Within DFT-r2SCAN, H4 O8 P2 Rb1 Tl1 in P21 is found to have an E_f of -1.8 eV per atom.

Li2SO4·H2O in P21 was studied in r2SCAN shifted to the HSE06 gap, where its refractive index at 589 nm in a direction 40° from the a axis equals 1.50, its index of refraction at 589 nm for light polarized 23° from the c-axis equals 1.51 and its b-axis refractive index at 589 nm equals 1.52. Measurements on Li2SO4·H2O (P21) find a refractive index of 1.4485 (single crystal, at 1530 nm, least principal value, 298 K).